Relaxed structures from a DFT study of B on Si's site at the C core of the Lomer edge dislocation in SiC (F-43m)

They can include metastable forms and reference structures, such as a clean host or a free molecule. Learned potentials proposed many of the starting structures, and made any amorphous part.

The defect in the dipole's cell (BC280Si279, net moment 1 μB), relaxed in r2SCAN:
560
Lattice="15.3561 -15.482 -1.5404 15.3562 15.482 1.5401 0 0 12.3218" pbc="T T T"
Si 15.285 -13.821 0.002
C 13.873 -12.661 0.004
C 16.951 -12.728 0.002
Si 15.741 -9.4 0.002
Si 18.824 -9.444 0
Si 12.732 -9.323 0.005
Si 9.729 -9.204 0.004
C 20.43 -8.354 -0.001
C 14.271 -8.267 0.003
C 17.309 -8.307 0.001
C 8.189 -8.192 0.002
C 11.27 -8.205 0.004
Si 6.649 -5.16 0.001
Si 9.726 -5.16 0.002
Si 12.734 -5.071 0.002
Si 15.73 -4.99 0.001
Si 18.819 -4.95 -0.001
Si 21.966 -4.88 -0.002
Si 25.121 -4.879 -0.002
C 8.187 -4.175 0.001
C 5.178 -4.058 0.001
C 11.196 -4.057 0.002
C 14.164 -3.906 0.001
C 17.214 -3.861 0
C 20.339 -3.791 -0.002
C 26.746 -3.788 0
C 23.544 -3.691 -0.002
Si 7.036 -1.038 0.001
Si 9.336 -1.038 0.001
Si 4.172 -0.676 0.001
Si 12.198 -0.676 0.001
Si 1.116 -0.582 0.002
Si 15.25 -0.583 0
Si 18.351 -0.517 -0.002
Si 28.715 -0.512 0.005
Si 21.525 -0.375 -0.007
Si 25.52 -0.36 0.017
C 15.063 -14.907 1.543
Si 14.064 -11.569 1.541
Si 17.116 -11.634 1.541
C 18.755 -10.562 1.54
C 15.657 -10.493 1.542
C 12.674 -10.374 1.546
Si 8.188 -7.181 1.542
Si 11.272 -7.185 1.544
Si 14.285 -7.197 1.542
Si 17.323 -7.194 1.541
Si 20.434 -7.205 1.539
Si 23.543 -7.208 1.539
C 6.641 -6.175 1.541
C 9.734 -6.174 1.543
C 12.777 -6.117 1.543
C 15.786 -6.083 1.541
C 18.866 -6.076 1.54
C 21.988 -6.036 1.538
Si 8.187 -3.173 1.542
Si 5.25 -3.015 1.541
Si 11.124 -3.015 1.542
Si 14.041 -2.821 1.541
Si 17.097 -2.759 1.54
Si 20.256 -2.668 1.539
Si 26.828 -2.661 1.542
Si 23.545 -2.534 1.537
C 6.771 -2.047 1.541
C 9.603 -2.047 1.542
C 3.928 -1.758 1.541
C 12.446 -1.758 1.541
C 15.466 -1.67 1.54
C 18.561 -1.613 1.538
C 28.525 -1.611 1.543
C 21.773 -1.481 1.535
C 25.312 -1.471 1.546
Si 6.229 1.435 1.541
Si 10.143 1.436 1.541
Si 3.035 1.597 1.541
Si 13.334 1.598 1.54
Si 16.431 1.66 1.539
Si 19.469 1.753 1.536
Si 22.339 2.067 1.524
C 8.187 2.41 1.54
C 4.772 2.655 1.541
C 11.599 2.655 1.54
C 14.772 2.755 1.54
C 17.837 2.824 1.538
C 20.756 3.024 1.525
C 23.657 3.258 1.544
Si 6.62 5.944 1.54
Si 9.753 5.945 1.539
Si 12.906 6.039 1.54
Si 15.988 6.083 1.539
Si 19 6.158 1.537
Si 22.009 6.271 1.537
C 8.187 7.11 1.539
C 11.3 7.128 1.539
C 14.42 7.176 1.54
C 17.46 7.214 1.539
C 20.467 7.271 1.539
Si 18.997 10.41 1.54
Si 12.91 10.535 1.54
Si 15.999 10.493 1.54
C 14.515 11.622 1.541
C 17.567 11.575 1.54
Si 27.577 1.751 1.558
C 26.269 2.998 1.594
B 24.854 2.344 1.874
C 24.418 1.179 2.972
Si 15.313 -13.821 3.083
C 13.916 -12.652 3.085
C 16.967 -12.726 3.082
Si 15.744 -9.399 3.082
Si 18.825 -9.444 3.08
Si 12.736 -9.319 3.087
Si 9.729 -9.203 3.085
C 20.431 -8.354 3.08
C 14.275 -8.265 3.084
C 17.311 -8.306 3.081
C 8.188 -8.193 3.082
C 11.271 -8.205 3.085
Si 6.649 -5.16 3.081
Si 9.726 -5.16 3.083
Si 12.735 -5.071 3.083
Si 15.731 -4.99 3.082
Si 18.82 -4.95 3.08
Si 21.967 -4.879 3.078
Si 25.12 -4.878 3.078
C 8.187 -4.175 3.082
C 5.178 -4.058 3.081
C 11.197 -4.057 3.083
C 14.164 -3.906 3.082
C 17.215 -3.861 3.08
C 20.339 -3.791 3.078
C 26.745 -3.788 3.079
C 23.543 -3.69 3.077
Si 7.037 -1.038 3.082
Si 9.337 -1.038 3.082
Si 4.175 -0.677 3.081
Si 12.2 -0.677 3.081
Si 1.123 -0.582 3.081
Si 15.256 -0.583 3.08
Si 18.368 -0.516 3.078
Si 28.735 -0.515 3.084
Si 21.584 -0.358 3.072
Si 25.555 -0.306 3.052
C 5.895 0.377 3.081
C 10.48 0.377 3.081
C 2.795 0.514 3.082
C 13.581 0.515 3.08
C 16.674 0.574 3.079
C 19.783 0.669 3.078
C 27.33 0.668 3.094
C 22.786 1.072 3.055
Si 8.187 3.577 3.08
Si 4.904 3.761 3.081
Si 11.47 3.761 3.08
Si 14.614 3.849 3.079
Si 17.668 3.913 3.077
Si 20.625 4.085 3.065
Si 26.476 4.102 3.096
Si 23.556 4.282 3.076
C 6.595 4.782 3.08
C 9.78 4.783 3.08
C 12.975 4.92 3.08
C 16.074 4.989 3.079
C 19.068 5.098 3.073
C 22.024 5.26 3.07
C 25.076 5.276 3.087
Si 11.297 8.278 3.079
Si 14.407 8.289 3.08
Si 17.447 8.284 3.079
Si 20.462 8.294 3.078
C 9.743 9.447 3.079
C 12.864 9.407 3.08
C 15.945 9.398 3.08
C 18.956 9.362 3.079
Si 14.632 12.724 3.081
Si 17.689 12.661 3.081
C 16.264 13.812 3.082
C 15.066 -14.907 4.623
Si 14.074 -11.564 4.625
Si 17.122 -11.633 4.622
C 18.758 -10.561 4.621
C 15.663 -10.49 4.623
C 12.68 -10.371 4.629
Si 8.187 -7.182 4.623
Si 11.272 -7.185 4.625
Si 14.286 -7.197 4.625
Si 17.323 -7.194 4.621
Si 20.434 -7.205 4.62
Si 23.543 -7.208 4.619
C 6.64 -6.176 4.622
C 9.734 -6.176 4.623
C 12.778 -6.117 4.624
C 15.786 -6.083 4.622
C 18.866 -6.076 4.62
C 21.988 -6.036 4.618
Si 8.187 -3.173 4.622
Si 5.25 -3.016 4.622
Si 11.124 -3.015 4.622
Si 14.042 -2.821 4.622
Si 17.097 -2.759 4.62
Si 20.259 -2.664 4.616
Si 26.825 -2.652 4.611
Si 23.546 -2.528 4.614
C 6.771 -2.048 4.622
C 9.603 -2.047 4.622
C 3.929 -1.758 4.621
C 12.446 -1.758 4.622
C 15.466 -1.67 4.621
C 18.562 -1.612 4.619
C 28.528 -1.611 4.622
C 21.777 -1.477 4.614
C 25.307 -1.448 4.598
Si 6.233 1.436 4.621
Si 10.142 1.436 4.621
Si 3.046 1.597 4.622
Si 13.331 1.597 4.62
Si 16.424 1.66 4.619
Si 19.449 1.755 4.616
Si 27.652 1.76 4.629
Si 22.271 2.086 4.602
Si 24.848 2.106 4.614
C 8.188 2.409 4.621
C 4.778 2.655 4.621
C 11.598 2.655 4.62
C 14.767 2.756 4.62
C 17.823 2.826 4.619
C 20.713 3.043 4.611
C 26.398 3.058 4.64
C 23.551 3.33 4.622
Si 6.621 5.944 4.62
Si 9.754 5.945 4.62
Si 12.905 6.039 4.62
Si 15.988 6.083 4.619
Si 19 6.157 4.614
Si 22.008 6.27 4.616
C 8.187 7.11 4.619
C 11.3 7.128 4.619
C 14.42 7.176 4.619
C 17.46 7.213 4.617
C 20.466 7.27 4.616
Si 18.997 10.41 4.62
Si 12.909 10.535 4.62
Si 15.999 10.493 4.62
C 14.516 11.622 4.621
C 17.567 11.575 4.62
C 22.73 1.068 6.147
C 24.359 1.069 6.139
Si 15.311 -13.821 6.163
C 13.914 -12.653 6.165
C 16.966 -12.726 6.162
Si 15.745 -9.399 6.164
Si 18.826 -9.444 6.162
Si 12.736 -9.32 6.17
Si 9.729 -9.206 6.166
C 20.431 -8.354 6.16
C 14.275 -8.265 6.167
C 17.312 -8.306 6.162
C 8.187 -8.195 6.163
C 11.27 -8.207 6.166
Si 6.649 -5.162 6.162
Si 9.725 -5.161 6.164
Si 12.734 -5.071 6.164
Si 15.73 -4.99 6.163
Si 18.82 -4.949 6.159
Si 21.967 -4.878 6.157
Si 25.12 -4.877 6.157
C 8.187 -4.176 6.162
C 5.178 -4.059 6.162
C 11.196 -4.058 6.163
C 14.164 -3.906 6.162
C 17.214 -3.861 6.161
C 20.34 -3.79 6.157
C 26.744 -3.783 6.153
C 23.545 -3.689 6.155
Si 7.037 -1.038 6.162
Si 9.337 -1.038 6.162
Si 4.176 -0.677 6.162
Si 12.198 -0.677 6.162
Si 1.124 -0.584 6.162
Si 15.251 -0.583 6.161
Si 18.357 -0.516 6.159
Si 28.732 -0.516 6.163
Si 21.552 -0.365 6.154
Si 25.537 -0.361 6.153
C 5.896 0.377 6.162
C 10.478 0.377 6.161
C 2.797 0.515 6.162
C 13.578 0.515 6.161
C 16.667 0.575 6.16
C 19.765 0.671 6.158
C 27.326 0.674 6.166
Si 8.187 3.577 6.161
Si 4.906 3.761 6.161
Si 11.469 3.761 6.16
Si 14.61 3.849 6.16
Si 17.661 3.916 6.158
Si 20.613 4.098 6.152
Si 26.483 4.106 6.175
Si 23.546 4.293 6.162
C 6.596 4.782 6.161
C 9.779 4.783 6.16
C 12.973 4.921 6.16
C 16.07 4.991 6.159
C 19.058 5.105 6.156
C 22.015 5.27 6.159
C 25.076 5.273 6.165
Si 11.296 8.278 6.159
Si 14.407 8.289 6.159
Si 17.446 8.284 6.158
Si 20.461 8.293 6.159
C 9.742 9.447 6.159
C 12.864 9.408 6.159
C 15.945 9.398 6.159
C 18.955 9.362 6.159
Si 14.634 12.723 6.162
Si 17.69 12.66 6.161
C 16.266 13.811 6.162
C 15.063 -14.908 7.703
Si 14.068 -11.568 7.707
Si 17.119 -11.633 7.703
C 18.757 -10.562 7.702
C 15.659 -10.492 7.704
C 12.672 -10.378 7.711
Si 8.187 -7.184 7.705
Si 11.272 -7.186 7.706
Si 14.283 -7.199 7.708
Si 17.322 -7.195 7.702
Si 20.434 -7.205 7.7
Si 23.543 -7.208 7.699
C 6.641 -6.177 7.703
C 9.734 -6.176 7.704
C 12.777 -6.118 7.705
C 15.785 -6.085 7.704
C 18.865 -6.076 7.7
C 21.988 -6.035 7.698
Si 8.187 -3.173 7.702
Si 5.25 -3.016 7.702
Si 11.124 -3.015 7.703
Si 14.04 -2.821 7.702
Si 17.095 -2.76 7.7
Si 20.256 -2.667 7.698
Si 26.83 -2.665 7.698
Si 23.544 -2.537 7.697
C 6.771 -2.047 7.702
C 9.603 -2.047 7.702
C 3.928 -1.758 7.702
C 12.445 -1.758 7.702
C 15.464 -1.67 7.701
C 18.559 -1.613 7.699
C 28.527 -1.612 7.703
C 21.771 -1.48 7.696
C 25.314 -1.478 7.695
Si 6.233 1.435 7.702
Si 10.141 1.436 7.701
Si 3.045 1.597 7.702
Si 13.328 1.598 7.701
Si 16.418 1.661 7.7
Si 19.439 1.757 7.697
Si 27.647 1.757 7.708
Si 22.255 2.088 7.689
Si 24.832 2.091 7.686
C 8.187 2.409 7.701
C 4.778 2.655 7.702
C 11.596 2.655 7.701
C 14.764 2.757 7.7
C 17.817 2.828 7.699
C 20.701 3.047 7.693
C 26.386 3.049 7.712
C 23.543 3.325 7.699
Si 6.621 5.945 7.701
Si 9.753 5.945 7.7
Si 12.904 6.039 7.7
Si 15.985 6.084 7.699
Si 18.995 6.161 7.697
Si 22.002 6.275 7.7
C 8.187 7.11 7.7
C 11.299 7.129 7.7
C 14.418 7.177 7.7
C 17.456 7.216 7.699
C 20.461 7.274 7.7
Si 18.998 10.408 7.701
Si 12.908 10.537 7.697
Si 16 10.492 7.701
C 14.516 11.621 7.701
C 17.567 11.574 7.702
Si 15.304 -13.822 9.244
C 13.905 -12.658 9.246
C 16.961 -12.727 9.243
Si 15.74 -9.401 9.246
Si 18.824 -9.444 9.242
Si 9.729 -9.208 9.246
C 20.429 -8.354 9.241
C 14.268 -8.272 9.249
C 17.309 -8.307 9.243
C 8.188 -8.196 9.245
C 11.269 -8.208 9.246
Si 6.649 -5.16 9.243
Si 9.725 -5.16 9.243
Si 12.734 -5.071 9.244
Si 15.73 -4.99 9.243
Si 18.819 -4.95 9.24
Si 21.966 -4.88 9.239
Si 25.121 -4.88 9.239
C 8.187 -4.175 9.243
C 5.178 -4.058 9.242
C 11.196 -4.057 9.243
C 14.163 -3.906 9.243
C 17.213 -3.862 9.241
C 20.337 -3.793 9.238
C 26.747 -3.791 9.238
C 23.543 -3.693 9.238
Si 7.036 -1.038 9.242
Si 9.336 -1.038 9.242
Si 4.175 -0.677 9.242
Si 12.197 -0.676 9.242
Si 1.122 -0.583 9.243
Si 15.25 -0.583 9.241
Si 18.354 -0.517 9.239
Si 28.728 -0.516 9.244
Si 21.547 -0.366 9.236
Si 25.534 -0.366 9.239
C 5.895 0.377 9.242
C 10.478 0.378 9.242
C 2.796 0.514 9.242
C 13.576 0.515 9.241
C 16.664 0.575 9.24
C 19.761 0.671 9.237
C 27.32 0.671 9.246
C 22.727 1.065 9.225
C 24.35 1.063 9.214
Si 8.187 3.577 9.241
Si 4.905 3.761 9.242
Si 11.468 3.761 9.241
Si 14.609 3.85 9.241
Si 17.658 3.917 9.239
Si 20.607 4.101 9.234
Si 23.542 4.289 9.241
C 6.595 4.782 9.241
C 9.778 4.783 9.241
C 12.972 4.921 9.241
C 16.068 4.992 9.24
C 19.053 5.108 9.237
C 22.013 5.269 9.24
C 25.073 5.269 9.246
Si 11.296 8.279 9.239
Si 14.406 8.289 9.24
Si 17.446 8.284 9.241
Si 20.462 8.291 9.244
C 9.742 9.447 9.238
C 12.863 9.409 9.239
C 15.945 9.398 9.241
C 18.956 9.361 9.243
Si 14.634 12.723 9.242
Si 17.69 12.659 9.242
C 16.266 13.811 9.242
Si 12.726 -9.331 9.256
Si 26.474 4.096 9.257
C 15.053 -14.908 10.784
Si 14.055 -11.573 10.789
Si 17.113 -11.635 10.784
C 18.753 -10.563 10.782
C 15.652 -10.495 10.785
C 12.653 -10.394 10.799
Si 8.188 -7.182 10.783
Si 11.271 -7.186 10.785
Si 14.283 -7.198 10.785
Si 17.322 -7.195 10.782
Si 20.433 -7.205 10.781
Si 23.543 -7.208 10.78
C 6.641 -6.175 10.783
C 9.734 -6.174 10.784
C 12.776 -6.117 10.784
C 15.785 -6.084 10.783
C 18.865 -6.076 10.781
C 21.987 -6.036 10.78
Si 8.187 -3.173 10.783
Si 5.249 -3.015 10.782
Si 11.123 -3.015 10.783
Si 14.04 -2.821 10.783
Si 17.094 -2.76 10.781
Si 20.253 -2.67 10.777
Si 26.831 -2.667 10.78
Si 23.544 -2.537 10.778
C 6.77 -2.047 10.783
C 9.602 -2.047 10.783
C 3.927 -1.758 10.782
C 12.445 -1.757 10.783
C 15.464 -1.67 10.782
C 18.557 -1.613 10.779
C 28.524 -1.611 10.784
C 21.765 -1.483 10.775
C 25.316 -1.483 10.778
Si 6.231 1.435 10.782
Si 10.14 1.436 10.782
Si 3.042 1.597 10.783
Si 13.328 1.598 10.781
Si 16.417 1.661 10.78
Si 19.436 1.756 10.777
Si 27.635 1.751 10.792
Si 22.244 2.093 10.763
Si 24.818 2.088 10.77
C 8.187 2.409 10.782
C 4.775 2.655 10.782
C 11.596 2.655 10.781
C 14.764 2.756 10.781
C 17.816 2.828 10.779
C 20.695 3.049 10.771
C 26.373 3.04 10.801
C 23.536 3.324 10.781
Si 6.62 5.945 10.781
Si 9.753 5.945 10.781
Si 12.905 6.039 10.781
Si 15.987 6.083 10.781
Si 18.999 6.158 10.782
Si 22.011 6.263 10.789
C 8.187 7.11 10.78
C 11.3 7.129 10.78
C 14.419 7.177 10.781
C 17.459 7.214 10.782
C 20.468 7.267 10.786
Si 18.997 10.409 10.782
Si 12.91 10.534 10.78
Si 16 10.493 10.782
C 14.516 11.622 10.783
C 17.567 11.575 10.782
C 24.236 0.941 12.148
C 5.893 0.377 12.322
C 10.478 0.378 12.322
C 2.791 0.514 12.323
C 13.578 0.515 12.322
C 16.666 0.575 12.32
C 19.76 0.666 12.316
C 27.296 0.668 12.33
C 22.729 1.036 12.274
Si 8.186 3.577 12.322
Si 4.902 3.76 12.322
Si 11.47 3.761 12.322
Si 14.613 3.849 12.321
Si 17.666 3.914 12.321
Si 20.623 4.09 12.32
Si 23.573 4.264 12.339
C 6.593 4.782 12.322
C 9.779 4.783 12.321
C 12.974 4.92 12.321
C 16.073 4.99 12.321
C 19.065 5.1 12.321
C 22.034 5.248 12.332
C 25.075 5.274 12.326
Si 11.297 8.278 12.321
Si 14.407 8.289 12.321
Si 17.447 8.284 12.321
Si 20.462 8.294 12.322
C 9.743 9.447 12.32
C 12.864 9.407 12.321
C 15.945 9.398 12.322
C 18.956 9.362 12.322
Si 14.632 12.725 12.324
Si 17.688 12.661 12.323
C 16.264 13.812 12.323
Si 26.443 4.071 12.366
